DFT results

r2SCAN predicts that As2ClFMg2O8Pb2 (space group C2, no. 5) (remark: doubtful) has a hole effective mass (harmonic mean over directions) of 3.097 m0.
r2SCAN+D3(BJ) predicts that O2S2Sb4SeTe (space group Cm, no. 8) (remark: doubtful) has a hole effective mass (harmonic mean over directions) of 0.497 m0.
r2SCAN+SOC predicts that GaInS2Se (space group Cm, no. 8) has a hole effective mass (harmonic mean over directions) of 0.916 m0.
LDA gives a 2D sheet of At2Pb (space group P63mc, no. 186) (2 layers) a hole effective mass (harmonic mean over directions) of 1.004 m0.
rVV10 gives ClCoF (space group P21/m, no. 11) (remark: doubtful) a hole effective mass (harmonic mean over directions) of 8.272 m0.
PBEsol gives BeCd2Te3 (space group Cmc21, no. 36) a hole effective mass (harmonic mean over directions) of 0.270 m0.
r2SCAN predicts that ordered Ba1.5Sr0.5ZrS2Te2 (space group Amm2, no. 38) (remark: doubtful: the gap is so narrow that the bands may be inverted) has a hole effective mass (harmonic mean over directions) of 0.331 m0.
PBEsol predicts that InLaTe3Zn (space group P21/m, no. 11) has a hole effective mass (harmonic mean over directions) of 0.499 m0, a Voigt–Reuss–Hill shear modulus of 15.06 GPa, a Young's modulus (Voigt–Reuss–Hill average) of 37.25 GPa, a Poisson's ratio (Voigt–Reuss–Hill average) of 0.236, a speed of sound (longitudinal, polycrystalline) of 2.739 km s⁻¹ and a polycrystalline transverse sound velocity of 1.609 km s⁻¹.